Computed values

Task: estimate the DFT-r2SCAN result for ZrNiRhGa (space group I4̄m2).
Answer: bare Drude plasma energy 2.00 eV, lowest bare plasma energy over all polarisations 1.66 eV, energy of the lowest plasmon mode 15.42 eV, total solar absorptance of an opaque surface 46 %, daylight transmission at 10 nm thickness 15 % and width of the photon-energy range with hyperbolic dispersion 0.00 eV

Q: What does DFT-r2SCAN give for La₂RuIr₃ (space group P6₃/mmc)?
A: The bare Drude plasma energy is 3.28 eV, the lowest bare plasma energy over all polarisations is 2.46 eV, the energy of the lowest plasmon mode is 11.80 eV, the −ε1/ε2 at 633 nm is 0.09, the total solar absorptance of an opaque surface is 37 % and the daylight transmission at 10 nm thickness is 15 %.

Task: estimate the DFT-r2SCAN result for AuTi₃N₂ (space group P6₃/mmc).
Answer: bare Drude plasma energy 4.05 eV, lowest bare plasma energy over all polarisations 3.83 eV, energy of the lowest plasmon mode 3.83 eV, above-plasmon transparency window width 0.00 eV, −ε1/ε2 at 633 nm 0.18 and total solar absorptance of an opaque surface 38 %

Q: What does DFT-r2SCAN give for TbRhSn (space group P-62m)?
A: The bare Drude plasma energy is 3.41 eV, the lowest bare plasma energy over all polarisations is 2.77 eV, the energy of the lowest plasmon mode is 14.77 eV, the total solar absorptance of an opaque surface is 50 %, the daylight transmission at 10 nm thickness is 23 % and the width of the photon-energy range with hyperbolic dispersion is 0.00 eV.

Q: What does DFT-r2SCAN give for La2Mg2Ru (space group I4/mmm)?
A: The bare Drude plasma energy is 4.37 eV, the lowest bare plasma energy over all polarisations is 3.13 eV, the energy of the lowest plasmon mode is 10.92 eV, the −ε1/ε2 at 633 nm is 0.30, the total solar absorptance of an opaque surface is 36 % and the daylight transmission at 10 nm thickness is 22 %.

Q: What does DFT-r2SCAN give for Hf₃Rh₅ (space group Cmmm)?
A: The bare Drude plasma energy is 3.42 eV, the lowest bare plasma energy over all polarisations is 3.30 eV, the energy of the lowest plasmon mode is 10.79 eV, the total solar absorptance of an opaque surface is 44 %, the daylight transmission at 10 nm thickness is 23 % and the width of the photon-energy range with hyperbolic dispersion is 0.00 eV.

Q: What does DFT-r2SCAN give for YSc₄S₅ (space group Immm)?
A: The bare Drude plasma energy is 6.30 eV, the lowest bare plasma energy over all polarisations is 6.20 eV, the energy of the lowest plasmon mode is 2.83 eV, the above-plasmon transparency window width is 0.00 eV, the −ε1/ε2 at 633 nm is 2.9 and the total solar absorptance of an opaque surface is 26 %.

Task: estimate the DFT-r2SCAN result for Ta5Nb6Mo (space group Cmmm).
Answer: bare Drude plasma energy 6.84 eV, lowest bare plasma energy over all polarisations 6.31 eV, energy of the lowest plasmon mode 11.51 eV, −ε1/ε2 at 633 nm 0.08, total solar absorptance of an opaque surface 32 % and daylight transmission at 10 nm thickness 25 %

Task: estimate the DFT-r2SCAN result for AgAuSe2 (space group P21/c).
Answer: bare Drude plasma energy 2.10 eV, lowest bare plasma energy over all polarisations 1.22 eV, energy of the lowest plasmon mode 12.43 eV, total solar absorptance of an opaque surface 54 %, daylight transmission at 10 nm thickness 36 % and width of the photon-energy range with hyperbolic dispersion 0.28 eV

Q: What does DFT-r2SCAN give for Sr₂Pd₃CuSb₄ (space group P4̄m2)?
A: The bare Drude plasma energy is 4.20 eV, the lowest bare plasma energy over all polarisations is 3.46 eV, the energy of the lowest plasmon mode is 13.25 eV, the −ε1/ε2 at 633 nm is 0.71, the total solar absorptance of an opaque surface is 42 % and the daylight transmission at 10 nm thickness is 58 %.

Q: What does DFT-r2SCAN give for YNi2Al3 (space group P6/mmm)?
A: The bare Drude plasma energy is 4.72 eV, the lowest bare plasma energy over all polarisations is 4.43 eV, the energy of the lowest plasmon mode is 15.68 eV, the total solar absorptance of an opaque surface is 44 %, the daylight transmission at 10 nm thickness is 30 % and the width of the photon-energy range with hyperbolic dispersion is 0.00 eV.

Task: estimate the DFT-r2SCAN result for ZrTa₁₄Nb (space group Cmmm).
Answer: bare Drude plasma energy 6.72 eV, lowest bare plasma energy over all polarisations 5.98 eV, energy of the lowest plasmon mode 21.38 eV, −ε1/ε2 at 633 nm 0.86, total solar absorptance of an opaque surface 31 % and daylight transmission at 10 nm thickness 47 %

Q: What does DFT-r2SCAN give for Zr₂Cu₂Si₃ (space group Cmcm)?
A: The bare Drude plasma energy is 2.71 eV, the lowest bare plasma energy over all polarisations is 2.29 eV, the energy of the lowest plasmon mode is 17.75 eV, the total solar absorptance of an opaque surface is 45 %, the daylight transmission at 10 nm thickness is 19 % and the width of the photon-energy range with hyperbolic dispersion is 0.00 eV.

Q: What does DFT-r2SCAN give for Rh₂Pt₂Cu (space group C2/m)?
A: The bare Drude plasma energy is 3.99 eV, the lowest bare plasma energy over all polarisations is 3.91 eV, the −ε1/ε2 at 633 nm is 0.94, the total solar absorptance of an opaque surface is 22 %, the daylight transmission at 10 nm thickness is 13 % and the width of the photon-energy range with hyperbolic dispersion is 0.00 eV.

Q: What does DFT-r2SCAN give for CaNiRuGe₂ (space group I4̄m2)?
A: The bare Drude plasma energy is 4.05 eV, the lowest bare plasma energy over all polarisations is 3.74 eV, the energy of the lowest plasmon mode is 16.19 eV, the total solar absorptance of an opaque surface is 48 %, the daylight transmission at 10 nm thickness is 35 % and the width of the photon-energy range with hyperbolic dispersion is 0.00 eV.

Q: What does DFT-r2SCAN give for LaRhPb (space group P6̄2m)?
A: The bare Drude plasma energy is 2.85 eV, the lowest bare plasma energy over all polarisations is 2.68 eV, the energy of the lowest plasmon mode is 12.68 eV, the total solar absorptance of an opaque surface is 47 %, the daylight transmission at 10 nm thickness is 23 % and the width of the photon-energy range with hyperbolic dispersion is 0.00 eV.

Q: What does DFT-r2SCAN give for Ca₂Pd₆As₃ (space group P6̄2m)?
A: The bare Drude plasma energy is 2.89 eV, the lowest bare plasma energy over all polarisations is 2.63 eV, the energy of the lowest plasmon mode is 11.38 eV, the total solar absorptance of an opaque surface is 45 %, the daylight transmission at 10 nm thickness is 25 % and the width of the photon-energy range with hyperbolic dispersion is 0.00 eV.

Task: estimate the DFT-r2SCAN result for Sc3AsN (space group Cmcm).
Answer: bare Drude plasma energy 2.47 eV, lowest bare plasma energy over all polarisations 1.96 eV, energy of the lowest plasmon mode 16.28 eV, total solar absorptance of an opaque surface 61 %, daylight transmission at 10 nm thickness 51 % and width of the photon-energy range with hyperbolic dispersion 0.00 eV

Task: estimate the DFT-r2SCAN result for LaAuIn (space group Pnma).
Answer: bare Drude plasma energy 3.02 eV, lowest bare plasma energy over all polarisations 2.91 eV, energy of the lowest plasmon mode 11.73 eV, −ε1/ε2 at 633 nm 0.07, total solar absorptance of an opaque surface 45 % and daylight transmission at 10 nm thickness 27 %

Task: estimate the DFT-r2SCAN result for Ru₄RhAl₅ (space group P4/mmm).
Answer: bare Drude plasma energy 6.61 eV, lowest bare plasma energy over all polarisations 5.66 eV, energy of the lowest plasmon mode 23.16 eV, −ε1/ε2 at 633 nm 0.50, total solar absorptance of an opaque surface 35 % and daylight transmission at 10 nm thickness 53 %

Q: What does DFT-r2SCAN give for Y₂ScIn₂ (space group Immm)?
A: The bare Drude plasma energy is 2.95 eV, the lowest bare plasma energy over all polarisations is 1.91 eV, the energy of the lowest plasmon mode is 12.33 eV, the −ε1/ε2 at 633 nm is 0.22, the total solar absorptance of an opaque surface is 48 % and the daylight transmission at 10 nm thickness is 41 %.

Q: What does DFT-r2SCAN give for La₂MgIr₄Sn₃ (space group P4̄m2)?
A: The bare Drude plasma energy is 3.57 eV, the lowest bare plasma energy over all polarisations is 3.21 eV, the energy of the lowest plasmon mode is 14.22 eV, the total solar absorptance of an opaque surface is 46 %, the daylight transmission at 10 nm thickness is 23 % and the width of the photon-energy range with hyperbolic dispersion is 0.00 eV.

Task: estimate the DFT-r2SCAN result for Mn₃Rh₄Si (space group I4/mmm).
Answer: bare Drude plasma energy 3.60 eV, lowest bare plasma energy over all polarisations 3.20 eV, energy of the lowest plasmon mode 17.32 eV, total solar absorptance of an opaque surface 45 %, daylight transmission at 10 nm thickness 25 % and width of the photon-energy range with hyperbolic dispersion 0.00 eV

Q: What does DFT-r2SCAN give for KAu₄In₂ (space group I4/mcm)?
A: The bare Drude plasma energy is 5.22 eV, the lowest bare plasma energy over all polarisations is 4.08 eV, the energy of the lowest plasmon mode is 9.05 eV, the −ε1/ε2 at 633 nm is 0.24, the total solar absorptance of an opaque surface is 32 % and the daylight transmission at 10 nm thickness is 33 %.

Q: What does DFT-r2SCAN give for Th₃Au₄ (space group R3̄)?
A: The bare Drude plasma energy is 2.20 eV, the lowest bare plasma energy over all polarisations is 1.99 eV, the energy of the lowest plasmon mode is 12.92 eV, the −ε1/ε2 at 633 nm is 0.49, the total solar absorptance of an opaque surface is 37 % and the daylight transmission at 10 nm thickness is 29 %.

Q: What does DFT-r2SCAN give for LaYbOs₂Si₂ (space group P4mm)?
A: The bare Drude plasma energy is 2.63 eV, the lowest bare plasma energy over all polarisations is 2.54 eV, the energy of the lowest plasmon mode is 16.17 eV, the total solar absorptance of an opaque surface is 53 %, the daylight transmission at 10 nm thickness is 32 % and the width of the photon-energy range with hyperbolic dispersion is 0.00 eV.

Task: estimate the DFT-r2SCAN result for Nb₂S (space group C2/m).
Answer: bare Drude plasma energy 2.65 eV, lowest bare plasma energy over all polarisations 2.45 eV, energy of the lowest plasmon mode 22.18 eV, total solar absorptance of an opaque surface 42 %, daylight transmission at 10 nm thickness 22 % and width of the photon-energy range with hyperbolic dispersion 0.00 eV

Task: estimate the DFT-r2SCAN result for Au₄In₂SnSb (space group Fmmm).
Answer: bare Drude plasma energy 8.20 eV, lowest bare plasma energy over all polarisations 7.99 eV, energy of the lowest plasmon mode 9.94 eV, −ε1/ε2 at 633 nm 1.0, total solar absorptance of an opaque surface 16 % and daylight transmission at 10 nm thickness 15 %

Q: What does DFT-r2SCAN give for Hf5CN4 (space group R-3m)?
A: The bare Drude plasma energy is 7.56 eV, the lowest bare plasma energy over all polarisations is 6.89 eV, the energy of the lowest plasmon mode is 19.24 eV, the −ε1/ε2 at 633 nm is 6.6, the total solar absorptance of an opaque surface is 17 % and the daylight transmission at 10 nm thickness is 71 %.

Q: What does DFT-r2SCAN give for PtAu₄Zn₅ (space group P4/mmm)?
A: The bare Drude plasma energy is 8.29 eV, the lowest bare plasma energy over all polarisations is 7.94 eV, the −ε1/ε2 at 633 nm is 2.2, the total solar absorptance of an opaque surface is 19 %, the daylight transmission at 10 nm thickness is 38 % and the width of the photon-energy range with hyperbolic dispersion is 0.00 eV.

Task: estimate the DFT-r2SCAN result for Sr₂Cu₂Sn (space group C2/c).
Answer: bare Drude plasma energy 1.75 eV, lowest bare plasma energy over all polarisations 1.28 eV, energy of the lowest plasmon mode 11.04 eV, −ε1/ε2 at 633 nm 0.33, total solar absorptance of an opaque surface 43 % and daylight transmission at 10 nm thickness 32 %

Q: What does DFT-r2SCAN give for Ba₂Ag₃GaGe₄ (space group P4̄m2)?
A: The bare Drude plasma energy is 4.20 eV, the lowest bare plasma energy over all polarisations is 2.43 eV, the energy of the lowest plasmon mode is 11.98 eV, the total solar absorptance of an opaque surface is 42 %, the daylight transmission at 10 nm thickness is 32 % and the width of the photon-energy range with hyperbolic dispersion is 0.00 eV.